r2SCAN ΔSCF on r2SCAN+rVV10 geometries gives an N atom (bonded to 2 C and Si; one of 2 alike) of intact adsorbed SiH(NMe2)3 on amorphous Al2O3 with 7.2 OH groups/nm² (0.90 nm⁻² coverage) (remark: not checked against measurements; one small patch, and a learned potential made the glass; the surface is metastable, as it has a lower form) a N 1s core-electron binding energy shift (ΔCEBE) from N attached to 2 C and one Si in gaseous (Me2N)3SiH of 0.66 eV, a ΔBE_initial(N 1s) vs. N bonded to 2 C and Si in SiH(NMe2)3(g) of 1.40 eV and a final-state (screening) part of the N 1s shift (relative to N bonded to 2 C and Si in gaseous SiH(NMe2)3) of -0.74 eV.

ωB97X-D3(BJ) gives the gas-phase abstraction Ru(chd)(CO)3 + H → Ru(cyclo[CH2CHCHCHCHCH])(CO)3 + H2 (chd: 1,3-cyclohexadiene) a Hirshfeld atomic charge of ruthenium in product 1 of 0.27 e, a r(H-H) for the newly formed bond in product 2 of 0.76 Å and a second-product Mayer bond order for the new H-H bond of 1.00.

r2SCAN + T-matrix and Boltzmann transport predicts that hydrogen substituting for oxygen in alpha-beryllium oxide (+1 charge state, excluding phonon scattering by free carriers, isotropic average) (remark: this method missed its lab check on dopants that give free carriers; the defect's scattering is probably a little low) has a phononic thermal conductivity at 300 K with 1 × 10¹⁷ defects per cubic centimeter of 353 W m-1 K-1, a phonon heat conductivity for 1 × 10¹⁸ defects per cubic centimetre at 300 K of 350 W m-1 K-1, a lattice thermal conductivity κl (300 K, 1e19 defects/cm³) of 319 W m-1 K-1, a phonon thermal conductivity at 300 K and a defect density of 1 × 10²⁰ cm⁻³ of 191 W m-1 K-1 and a lattice thermal conductivity (LTC) with 1 × 10^21 defects/cm^3 at T = 300 K of 70.0 W m-1 K-1.

PBE0-D3(BJ)/SMD//B3LYP-D4 gives the aqueous cleavage of the Mo-O bond of MoO2(OH)-OMoO2OH (a cluster model of MoO3) by HF (3 further explicit waters, etchant at 1 mol/L, a path on which the metal first binds the new group) (remark: this method missed its lab check; the metal has fewer neighbors than in many solids, so may react far more easily than its film; the metal may hold too few waters; ωB97M-V's barriers on metals are below measured ones; forms with a further bridge, which can be much lower, were left out) a ΔG‡ at 25 °C (maximum rise in G from the reactants or any prior minimum) of 42.1 kJ/mol and a per-bond log10 TST rate (rate in s⁻¹) for 1 M etchant at T = 25 °C of 5.4.

r2SCAN+rVV10 gives the band of the bend of OH bonded to Si (the 3rd highest in wavenumber of 3 such; 3 modes per cell) at the reacting site before the step Hf-O-H* + HfCl4 → Hf-O-HfCl3* + HCl (earlier: HfCl4 binds at O-H and loses Cl as HCl, then H2O replaces the grafted group's Cl with OH, releasing HCl (three times)) on α-cristobalite SiO2(101) with 4.9 single silanols per nm² (1.6 nm² cell) (remark: not checked against measurements; less sure, as it couples to atoms that were held) an IIR per cell (E ⊥ surface) of 45 km/mol.

r2SCAN-D4//PBE0-D3(BJ) gives the gas-phase reaction MoO2(tBu-amd)2 → MoO2(tBu-amd) + tBu-amd (tBu-amd: N,N'-di-tert-butylacetamidinato) (remark: not checked against measurements) a bond dissociation energy at 298 K (as an enthalpy) of 243.3 kJ/mol.

ωB97X-D3(BJ) predicts that the gas-phase oxidative addition IrCl3 + SiH4 → IrH(SiH3)Cl3 (remark: a ground state's spin is unsure; a species has a lower, rearranged form) has a reaction entropy ΔSr (298 K, 1 bar) of -148.7 J/(mol K) and a vibrational zero-point term in ΔrH of 10.3 kJ/mol.

r2SCAN+rVV10 predicts that a free-standing (011) slab of monoclinic (P21/c) HfO2 with 8 cation layers (NH substituted for O on both faces, 3 per face per 37 Å² cell) (remark: not checked against measurements) has a surface energy (mean of both faces, relative to the crystal and free NH3 and H2O at 0 K) of 3.2 J/m^2, an energy with respect to the bulk monoclinic (P21/c) phase and isolated NH3 and H2O molecules at 0 K of 924.3 meV per cation and a substitution energy relative to the clean slab, per O replaced by NH, with NH3 as reactant and H2O as by-product (negative if exothermic) of 0.926 eV.

r2SCAN on HSE06 geometries predicts that substitutional zinc next to copper at an interstitial site in c-silicon (net charge 0, electron spin 1/2, roughly Cs local symmetry) has an integrated spin density summed over all Cu sites of 0.06 electrons, an integrated spin density summed over all Si sites of 0.86 electrons and an integrated spin density summed over all Zn sites of 0.08 electrons.

DFT (PBEsol) predicts that the (3 -1 1)-oriented surface of titanium nitride (TiN) in Fm-3m (off-axis (100), non-reconstructed, step termination of lowest PBEsol energy at midpoint μ, min. coordination 3 at N, nitrogen surplus of 0.5 atoms/period after accounting for bulk and terraces) (remark: not checked against measurements) has a surface energy (chemical potentials midway between the pure elements' limits) of 2.6 J/m^2.

ωB97X-D3(BJ) predicts that gaseous Fe(C4H6) (name: (butadiene)iron) has a distance from the Fe centre to the nearest ligand C atom of 2.046 Å and a longest Fe–C distance from the central atom to a ligand of 2.265 Å.

RPBE predicts that Ti_Al at the Σ3 (112)[1-10] STGB in CsCl-type RuAl (one impurity atom per 0.87 nm²) (remark: not checked against measurements) has an energy change on moving the solute from a substitutional site in bulk RuAl to the most stable segregation site of -0.10 eV.

r2SCAN + transition-state theory with r2SCAN vibrations gives the homoepitaxial Al adatom on fcc Al(331) (without surface reconstruction) (remark: this method missed its lab check) a decimal logarithm of the defect diffusivity in cm²/s for surface migration along [-110] at 300 °C of -6.3, a log₁₀ δD (surface mass transport, cm³/s, 100 °C, along [-110]) of -20.3, a log₁₀ δD (surface mass transport, cm³/s, 300 °C, along [-110]) of -16.7 and a log₁₀ δD (surface mass transport, cm³/s, 400 °C, along [-110]) of -15.7.

ωB97M-V//ωB97X-D3(BJ) gives the reaction TeHBr⁺(g) → TeH(g) + Br⁺(g) (remark: not checked against measurements) an E_diss at 0 K of 4.88 eV.

DFT (PBEsol) gives a coherent rutile TiO2/HfO2 multilayer with periodic (100) stacking (P2 structure, 1/3 cation layers per period, no external stress, axes as in undistorted rutile) (remark: the same calculation in PBEsol on the r2SCAN+rVV10 structure missed its lab check) a clamped-ion permittivity ε∞,a of 4.98, an electronic dielectric constant ε∞ along b of 5.02 and an optical-frequency dielectric constant for E ∥ c of 5.39.

r2SCAN+rVV10//rev-vdW-DF2 predicts that SiH3N(C(CH3)(NCH3))(CH3) adsorbed on Si-terminated IrSi(011) (axes b < a < c) (remark: the same calculation in rev-vdW-DF2 missed its lab check on binding energies; some starts fell apart, so it may be short-lived) has a Gibbs adsorption energy within the harmonic approximation at 200 °C and 10 Pa of -0.55 eV, a Gibbs adsorption energy within the harmonic approximation at 300 °C and 10 Pa of -0.25 eV and a Gibbs adsorption energy within the harmonic approximation at 400 °C and 10 Pa of 0.04 eV.

hybrid DFT (HSE06) gives polar orthorhombic (Pca21) HfO2 with Zr on 50% of the cation sites, with the dopants filling adjacent cation planes in turn, normal to the polar phase's a axis (stress-free, Hf16Zr16O64 cell) (remark: not checked against measurements) a Hill-averaged bulk modulus of 216 GPa and an arithmetic mean of the Voigt and Reuss shear moduli of 115 GPa.

ωB97M-V without VV10//ωB97X-D3(BJ) predicts that gaseous Ir(allyl)(CO) (name: (allyl)(carbonyl)iridium) has a molecular dipole moment of 2.19 D.

r2SCAN+rVV10 gives a 180° ferroelectric domain wall lying in the (11-20) plane of wurtzite BN (polarity boundary, armchair orientation) a lav(B), domain interior of 1.563 Å, a mean B bond length at the domain wall of 1.555 Å and a mean bond length about B atoms at the energy maximum along the wall-migration path of 1.551 Å.

rev-vdW-DF2 predicts that an ordered monolayer of the amine C8H19N (R-NH2 → RNH2*, R = octyl) on bare Cu(111) (remark: not checked against measurements; a small difference, which magnifies errors; at one density or more, not every molecule is bonded to the surface) has an incremental reaction energy per added molecule (4.55 → 5.21 nm⁻², negative if exothermic) of -1.1 eV.

scalar-relativistic CCSD(T) gives an isolated pair of neutral Rh and W atoms (lowest electronic state found, relative to the separate atoms) (remark: not checked against measurements; lacks spin-orbit coupling, which matters here) an interaction energy at a separation of 1.8 Å of -1.888 eV.

transition-state theory on ωB97M-V//r2SCAN+rVV10 gives the reaction N-H* + Ru(EtCp)2 → N-Ru(EtCp)* + EtCpH (Ru(EtCp)2 = bis(ethylcyclopentadienyl)ruthenium) at a full inhibitor layer of methanesulfonic acid (bound by MeSO3H + NH2* → CH3SO3* + NH3; 3.4 per nm²), less one molecule per cell, on a-Si3N4 surface bearing 4.3 NH2 groups and 4.3 NH groups per nm² (lateral cell area 1.16 nm², under 10 Pa of gas) (remark: not checked against measurements; its edge-sharing tetrahedra may be unusually reactive; one patch of a glass that a learned potential made; the separated products may be too high; the slab has a lower form; with estimated vibrations) an Arrhenius desorption energy E_des of the gaseous product, T = 250 °C of 1.02 eV and a log10 k_des (k_des in s⁻¹) for the gaseous product at 250 °C of 8.6.

CCSD(T)//ωB97X-D3(BJ) predicts that the gas-phase dissociation SiMeBr3 → SiMeBr2 + Br (remark: not checked against measurements) has a bond dissociation energy (BDE) at 0 K of 3.94 eV.

PBE0-D3(BJ) gives the gas-phase reaction SiF2 → SiF + F a bond dissociation energy at 298 K (as an enthalpy) of 621.4 kJ/mol and a ΔrS(298 K, 1 bar) of 128 J/(mol K).